DFT results

r²SCAN+rVV10, against HSE06's band edges run on B14As3P11 (P3m1), hydrogen interstitial defect (H_i) finished: donor ionization energy ΔED from the conduction band edge = 1.05 eV, acceptor level position above Ev = 0.28 eV, ionisation energy of the defect's deepest level with respect to the closer band edge = 0.28 eV, formation energy of H_i⁺ at the VBM = 3.00 eV
r²SCAN, against HSE06's band edges run on ZnIr2S4 (Fd-3m), interstitial H finished: donor ionization energy ΔED from the conduction band edge = 1.11 eV, acceptor level position above Ev = 1.02 eV, ionisation energy of the defect's deepest level with respect to the closer band edge = 1.02 eV
r²SCAN, against HSE06's band edges run on Ca2Sc2O5 (calcium scandium oxide) (Pnma), hydrogen interstitial defect (H_i) finished: donor ionization energy ΔED from the conduction band edge = 2.33 eV, ionisation energy of the defect's deepest level with respect to the closer band edge = 2.33 eV, acceptor level position above Ev = 3.00 eV, E_f(H_i⁺) at the VBM referenced to H2(g) = -1.46 eV
r²SCAN+rVV10, against HSE06's band edges run on CuZnBeAlTe4 (I-4), hydrogen interstitial defect (H_i) finished: donor ionization energy ΔED from the conduction band edge = 1.88 eV, acceptor level position above Ev = 0.68 eV, ionisation energy of the defect's deepest level with respect to the closer band edge = 0.68 eV, formation energy of H_i⁺ at the VBM = 1.30 eV
r²SCAN, against HSE06's band edges run on scheelite-type HfGeO4, gold interstitial defect (Au_i) finished: donor ionization energy ΔED from the conduction band edge = 2.30 eV, acceptor level position above Ev = 4.18 eV, ionisation energy of the defect's deepest level with respect to the closer band edge = 2.30 eV
a hydrogen-like model (on r²SCAN's band mass) run on K2BaOTe (Imma), substitutional iodine on the tellurium site (I_Te) (remark: a hydrogen-like estimate) finished: donor ionization energy ΔED from the conduction band edge = 0.02 eV, ionisation energy of the defect's deepest level with respect to the closer band edge = 0.02 eV
r²SCAN, against HSE06's band edges run on Ba2In2O5 (barium indium oxide) (Ima2), copper interstitial defect (Cu_i) finished: donor ionization energy ΔED from the conduction band edge = 0.02 eV, ionisation energy of the defect's deepest level with respect to the closer band edge = 0.59 eV, acceptor level position above Ev = 2.16 eV
r²SCAN, against HSE06's band edges run on MgNb2O4 (magnesium niobium oxide) (Pnnm), hydrogen interstitial defect (H_i) finished: donor ionization energy ΔED from the conduction band edge = 0.73 eV, acceptor level position above Ev = 1.59 eV, ionisation energy of the defect's deepest level with respect to the closer band edge = 0.73 eV, formation energy of H_i⁺ at the VBM = 1.53 eV
r²SCAN, against HSE06's band edges run on YScZn2P2O2 (R3m), hydrogen interstitial defect (H_i) finished: donor ionization energy ΔED from the conduction band edge = 1.53 eV, acceptor level position above Ev = 0.22 eV, ionisation energy of the defect's deepest level with respect to the closer band edge = 0.22 eV, formation energy of H_i⁺ at the VBM = 1.00 eV
r²SCAN, against HSE06's band edges run on MgMoN2 (P63/mmc), interstitial H finished: donor ionization energy ΔED from the conduction band edge = 0.18 eV, ionisation energy of the defect's deepest level with respect to the closer band edge = 0.18 eV, formation energy of H_i⁺ at the VBM = 2.60 eV
r²SCAN, against HSE06's band edges run on AgI (Pnma), interstitial H (remark: relaxed again to a c axis 14% longer than its try's) finished: donor ionization energy ΔED from the conduction band edge = 1.07 eV, acceptor level position above Ev = 1.32 eV, ionisation energy of the defect's deepest level with respect to the closer band edge = 1.07 eV, formation energy of H_i⁺ at the VBM = 0.90 eV
a hydrogen-like model (on r²SCAN's band mass) run on CuIn2PS2 (I-4m2), interstitial H (remark: a hydrogen-like estimate) finished: donor ionization energy ΔED from the conduction band edge = 0.01 eV, ionisation energy of the defect's deepest level with respect to the closer band edge = 0.01 eV
r²SCAN, against HSE06's band edges run on cinnabar-type HgTe, hydrogen interstitial defect (H_i) (remark: relaxed again to a volume 12% larger than its try's) finished: donor ionization energy ΔED from the conduction band edge = 0.25 eV, ionisation energy of the defect's deepest level with respect to the closer band edge = 0.25 eV, acceptor level position above Ev = 1.02 eV, formation energy of H_i⁺ at the VBM = 0.85 eV
r²SCAN, against HSE06's band edges run on Ac2MgGeO6 (R-3), ruthenium interstitial defect (Ru_i) finished: donor ionization energy ΔED from the conduction band edge = 2.56 eV, ionisation energy of the defect's deepest level with respect to the closer band edge = 2.56 eV
r²SCAN, against HSE06's band edges run on BeAl2SiP4 (Pc), substitutional boron on the silicon site (B_Si) finished: donor ionization energy ΔED from the conduction band edge = 2.04 eV
r²SCAN, against HSE06's band edges run on Mg2ZnTeS2 (Cmc21), substitutional copper on the zinc site (Cu_Zn) finished: donor ionization energy ΔED from the conduction band edge = 2.98 eV, acceptor level position above Ev = 1.41 eV, ionisation energy of the defect's deepest level with respect to the closer band edge = 1.41 eV